{"formula": "ordered InGa₀.₅Al₀.₅S₃", "sg": "P6̄m2, hexagonal", "xc": "HSE06@PBE", "calculated band gap [eV]": 1.02}
{"formula": "ordered AlP₀.₅Sb₀.₅", "sg": "R3m, rhombohedral", "case": "at 0.5 GPa", "xc": "PBE", "volume [Å³ per atom]": 25.0}
{"formula": "NbS₂", "case": "free-standing 2D crystal", "xc": "PBEsol", "work function [eV]": 5.41}
{"formula": "Cs2AuTlI6", "sg": "P4/mmm", "xc": "PET-OMat-S (machine-learned potential)", "volume [Å³ per atom]": 45.7}
{"formula": "AlP", "sg": "P6₃/mmc, hexagonal", "xc": "rev-vdW-DF2", "calculated smallest direct gap [eV]": 1.047, "measured": "AlP (zincblende, F-43m): smallest direct gap = 3.62 eV (300 K, excitonic gap, photoluminescence)"}
{"formula": "SnZnO₂", "sg": "P4mm, tetragonal", "case": "at 6 GPa", "xc": "PBE+D3(BJ)", "volume [Å³ per atom]": 14.3}
{"formula": "ordered W₀.₇₅Mo₀.₂₅S₁.₅Te₀.₅", "sg": "Pm, monoclinic", "case": "+0.75% biaxial strain in the (001) plane", "xc": "r²SCAN+D3(BJ)", "hole mass (harmonic mean over directions) [m_e]": 0.809, "energy relative to the unstrained cell [meV/atom]": 1.610, "mean in-plane stress, positive in tension [GPa]": 1.800}
{"formula": "ordered Y₃In₀.₅Ga₀.₅N₄", "sg": "C2/m, monoclinic", "xc": "PBE", "hole mass (harmonic mean over directions) [m_e]": 0.643}